DFT results

LaRh2(100)/rhombohedral BaTiO3(11-20) stack by r²SCAN+rVV10 => minimum interfacial distance 2.28 angstrom, interface dipole -0.919 eV
single-layer PdS2 in contact with Pb(111) by r²SCAN+rVV10 with HSE06 band edges (remark: this method failed a lab check: a barrier's change between two contacts, against spectra) => Ec − EF at the interface 0.445 eV, EF − Ev at the interface 1.79 eV
K2PtCl4(100)/La2GeI2(0001) junction, fit 2 by r²SCAN+rVV10 with HSE06 band edges => hole barrier from K2PtCl4 into La2GeI2 -0.0484 eV, electron barrier from La2GeI2 into K2PtCl4 2.39 eV
NaRhO2(0001)/rhombohedral MoS2(0001) junction by r²SCAN+rVV10 with HSE06 band edges => hole barrier from NaRhO2 into MoS2 -0.00465 eV, electron barrier from MoS2 into NaRhO2 1.83 eV
BaxPb1−xSnO3 (x = 0.5)/SrxPb1−xHfO3 (x = 0.5) heterojunction grown on KTa0.75Nb0.25O3(001) by a dielectric-dependent hybrid with spin–orbit coupling => hole barrier from Ba0.5Pb0.5SnO3 into Sr0.5Pb0.5HfO3 -0.529 eV, theoretical band gap Eg of Ba0.5Pb0.5SnO3 3.16 eV, theoretical band gap Eg of Sr0.5Pb0.5HfO3 3.88 eV
Sr0.5Ca0.5Hf0.25Sn0.75O3/LaScO3 heterojunction grown on BaSn0.5Ge0.5O3(001) by a dielectric-dependent hybrid with spin–orbit coupling => hole barrier from Sr0.5Ca0.5Hf0.25Sn0.75O3 into LaScO3 -0.697 eV, theoretical band gap Eg of Sr0.5Ca0.5Hf0.25Sn0.75O3 5.42 eV, theoretical band gap Eg of LaScO3 6.18 eV
β-AlInxGa1−xO3 (x = 0.5)/β-AlGaO3 heterojunction grown on β-Ga2O3(001) by a dielectric-dependent hybrid with spin–orbit coupling => electron barrier from β-AlIn0.5Ga0.5O3 into β-AlGaO3 0.730 eV, theoretical band gap Eg of β-AlIn0.5Ga0.5O3 5.14 eV, theoretical band gap Eg of β-AlGaO3 6.04 eV
BiBrTe/PtTeS van der Waals heterostructure by HSE06 with r²SCAN's spin-orbit shift => theoretical band gap Eg of PtTeS 1.23 eV, theoretical band gap Eg of BiBrTe 1.41 eV
Ge2Sb2Te5(0001)/cubic ZrO2(111) junction by r²SCAN+rVV10 with HSE06 band edges => hole barrier from Ge2Sb2Te5 into ZrO2 3.23 eV, electron barrier from ZrO2 into Ge2Sb2Te5 -1.43 eV
Pmn21 Cu2MgSiSe4(010) on P-3m1 CaI2(0001) by r²SCAN+rVV10 => ideal work of separation 0.189 J/m2, minimum interfacial distance 3.78 angstrom, interface dipole 0.116 eV
ZnPS3/GaGeTe van der Waals heterostructure by r²SCAN+rVV10 with HSE06 band edges (remark: this method failed a lab check: barrier for holes) => hole barrier from GaGeTe into ZnPS3 1.47 eV
KLaO2(0001)/NiBr2(0001) stack by r²SCAN+rVV10 => ideal work of separation 0.383 J/m2, minimum interfacial distance 3.43 angstrom, interface dipole -3.21 eV
PrHg(110)/BAs(110) stack by r²SCAN+rVV10 (remark: this method failed a lab check: work of separation) => ideal work of separation 1.81 J/m2
MnO2(100)/BaSnF6(11-20) stack by r²SCAN+rVV10 => ideal work of separation 0.860 J/m2, minimum interfacial distance 1.88 angstrom, interface dipole 0.733 eV
HfC(100) deposited on Ba3As14(001) by r²SCAN+rVV10 with HSE06 band edges (remark: this method failed a lab check: a barrier's change between two metals on one substrate) => Ec − EF at the interface 0.452 eV, EF − Ev at the interface 1.31 eV
NaCl(100)/SrTiO3(100) junction by r²SCAN+rVV10 with HSE06 band edges => hole barrier from NaCl into SrTiO3 -0.109 eV, electron barrier from SrTiO3 into NaCl 3.24 eV